First-principles data

| Crystal | Symmetry | System | Functional | Remark | Result |
|---|---|---|---|---|---|
| Si-Ge bond oxidation in an aqueous medium with ClO⁻ as the oxidant (SiGe represented by a SiH(OH)₂-GeH₃ cluster) | - | +3 explicit H2O, 1 M etchant, 1-step oxidation, alternative to the lowest route found | ωB97M-V/C-PCM//B3LYP-D4 | this method missed its lab check; only the oxidant's O transfer was searched, and its Cl transfer may be much faster; ωB97M-V's barriers for Ge and SiGe are far above those from measured etch rates | effective activation Gibbs energy at 25 °C (maximum rise above the lowest preceding minimum, reactants included) 33.9 kJ mol⁻¹ |
| alpha-cristobalite SiO₂ (101) surface, single silanol coverage 4.9 /nm² | - | reaction O-AlMe(OiPr)* + OH → O-Al(OH)(OiPr)* + Me (ligand's substitution by a radical; following O-H* + AlMe2(OiPr) → O-AlMe(OiPr)* + CH4; the grafted Al is bonded to one O and one OH of the surface), lateral cell area of 1.63 nm² | ωB97M-V//r2SCAN+rVV10 | not checked against measurements | energy of the separated products relative to the separated reactants -1.94 eV; energy of the adsorbed products relative to the separated reactants, before desorption -2.23 eV; desorption energy of the gaseous product 0.29 eV |
| amino-functionalized (001) facet of monoclinic-phase HfO₂, carrying 3.8 NH₂ bridges and 3.8 OH bridges per nm² | - | surface Hf atom (bonded to 5 O, and to F of the adsorbate; 1.4 Å below the adsorbate-free surface's top heavy atom) beside reacted WF6 (split into F5H2NW (with NH2 from the slab, on Hf and O) and F (on Hf)), surface concentration Γ = 0.95 nm⁻² | HSE06 ΔSCF on r2SCAN+rVV10 geometries | its lab check passed, but had no case like this; the surface is metastable, as it has a lower form; its calibration, in a metal, may not carry over; other products may be lower; less sure for a transition metal in a compound | Hf 4f7/2 core ionization energy (relative to the vacuum level of the surface with no adsorbate, calibrated using one experimental peak) 20.80 eV |
| bare Al(111) | - | ordered monolayer of the sulfonic acid C12H26O3S (R-SO3H → RSO3* + ½ H2, R = dodecyl), 4.15 molecules per nm², 2 per cell | rev-vdW-DF2 | this kind of calculation missed its lab check | monolayer height, measured from the uncoated surface's highest atom to the molecules' highest atom with H omitted 14.6 Å |
| NH₂/NH-terminated β-Si₃N₄(0001) (6.0 NH₂ nm⁻², 6.0 NH nm⁻²) | - | band of the Si-N stretch of NH bonded to Hf and Si (mixed with the rock of NH2 bonded to Si; one mode per cell) at the reacting site after the step N-H* + HfCp(NMe2)3 → N-Hf(C5H5)(NMe2)2* + HNMe2, A_cell = 1.5 nm² | GGA-PBEsol | not checked against measurements; the product may have lower forms | absolute IR intensity A per cell (E-field perpendicular to the surface) 56 km/mol |
| polar orthorhombic (Pca21) HfO2 with La on 6.25% of the cation sites and compensating vacancies on 1.56% of the O sites | - | (111) film at -1% biaxial strain, one quasi-random Hf30La2O63 cell, uniform polarization reversal with the polar and spacer layers swapping roles | r2SCAN meta-GGA | the same calculation in r2SCAN+rVV10 missed its lab check; real films switch at far lower fields | E_c,int from the path's maximum slope, forward direction 11.0 MV/cm; intrinsic coercive field from max. dE/dP along the path, backward switching 9.2 MV/cm |
| Ir(111) with no preadsorbed species | - | band of the Ir-C stretch of CH2 bonded to C and Ir (one mode per cell) at the reacting site after the step ZnEt2 → ZnEt* + Et*, A_cell = 1.0 nm² | GGA-PBEsol | not checked against measurements; the product may have lower forms | absolute IR intensity A per cell (E-field perpendicular to the surface) 0.1 km/mol |
| pristine p(2×2)-reconstructed Ge(100) with buckled dimers | - | C atom (bonded to 3 H and Pt; one of 3 alike) of intact adsorbed Pt(MeCp)Me3, surface concentration Γ = 0.78 nm⁻² | HSE06 ΔSCF on r2SCAN+rVV10 geometries | not checked against measurements; partly dissociated, with a bond stretched by over 18%; at best metastable, as a reacted form is lower | core-level C 1s binding-energy shift (relative to C bonded to 3 H and Pt in gaseous Pt(MeCp)Me3) -1.21 eV |
| wurtzite AlN | P63mc | Hf on Al's site next to Ti on Al's site, charge -1, spin 3/2, about C1 symmetry, nucleus: Al with 4 N at 1.85 to 1.92 Å, 2.93 Å from the atom with the most spin | r2SCAN on HSE06 geometries | the ground state is unsure; the isotropic part lacks core polarization | isotropic component of the aluminum-27 hyperfine interaction 1.15 MHz; b(²⁷Al) = (A_∥ − A_iso)/2 2.34 MHz |
| aluminum antimonide | - | Rh incorporated on the Al sublattice, each chemical potential set to the energy per atom of the pure element | r2SCAN+rVV10 with HSE06 band edges | not checked against measurements | defect formation energy E^f for a mid-gap Fermi level 2.00 eV; stable charge state q at midgap E_F 0.00 e |
| second transition state in the aqueous cleavage of the Mo-N bond of MoO2(OH)-NHMoO2OH (a cluster model of the oxidised surface of a nitride of Mo) by H2O2 (keeping its O-O bond) | - | 3 further explicit waters, etchant at 1 mol/L, a path on which the metal first binds the new group; at this point: H transfer | ωB97M-V/SMD//B3LYP-D4 | - | Mo–N(leaving group) Wiberg bond index 0.23; IAO partial charge of the central Mo 1.86 e; IAO partial charge of the leaving nitrogen atom -0.97 e |
| MgO | Fm-3m | B on O's site, neutral, 3 unpaired electrons | HSE06 (partly with r2SCAN force constants) + T-matrix and Boltzmann transport | the same calculation in r2SCAN missed its lab check; leaves out scattering by the defect's spin or reorientation | phonon thermal conductivity at 300 K and a defect density of 1 × 10¹⁷ cm⁻³ 54.9 W m⁻¹ K⁻¹; phononic thermal conductivity at 300 K with 1 × 10¹⁸ defects per cubic centimeter 54.8 W m⁻¹ K⁻¹; lattice thermal conductivity at 300 K for a defect concentration of 1 × 10¹⁹ cm⁻³ 53.8 W m⁻¹ K⁻¹; phonon thermal conductivity at 300 K and a defect density of 1 × 10²⁰ cm⁻³ 46.9 W m⁻¹ K⁻¹; κ_L at 300 K with 1 × 10²¹ defects/cm³ 29.0 W m⁻¹ K⁻¹ |
| amorphous oxide with a metal composition of In:Ga:Zn = 1:3:2 | - | O atom (bonded to 2 Ga and 1 Zn; 3.59 Å from the defect) at an O vacancy (charge 0; the missing O was bonded to 1 Ga and 3 Zn; nearest metals Zn at 1.2 Å, Ga at 1.4 Å, Zn at 3.0 Å, Zn at 3.2 Å and Ga at 3.2 Å) | HSE06 on r2SCAN geometries | such values missed their lab check; a learned potential made the glass; includes a lasting rearrangement of the glass | NQCC C_Q for ¹⁷O 5.45 MHz |
| Y in place of Hf paired with a vacancy of O at the 180° domain wall on (110) in polar orthorhombic (Pca21) Hf0.5Zr0.5O2 | - | with the tetragonal pattern reversed and the polar layers in register, cations ordered in planes that alternate along c, charge +1, defect at (0, 0, 0) and (0.25, -0.25, 0.25) of the non-polar parent's cell, 3-fold O site, one defect per 74 Å² of wall, wall moving with oxygen crossing the cation plane | PBEsol on r2SCAN+rVV10 geometries | not checked against measurements; depends on the cell's width | E_b of the pristine domain wall (same wall area) 0.256 eV |
| amorphous oxide with a metal composition of In:Ga:Zn = 3:2:1 | - | Zn atom (bonded to 5 O; to 4 O without the defect; 2.76 Å from the defect) at interstitial H (charge +1; as a hydroxyl; nearest metals Zn at 2.4 Å, In at 2.6 Å, Zn at 2.8 Å, Ga at 3.2 Å and Ga at 3.4 Å) | LAK on r2SCAN geometries | such values missed their lab check; a learned potential made the glass; the sign means little, as η is near 1 | electric quadrupole interaction constant C_Q(⁶⁷Zn) 18.9 MHz |
| paired Nb_W and P_S substitutionals at adjacent sites in free-standing monolayer 2H-WS₂ | - | - | HSE06 hybrid DFT | - | most stable charge state for E_F at midgap -1 e; stable charge state, max. 0.00 e; lowest stable charge state -2 e |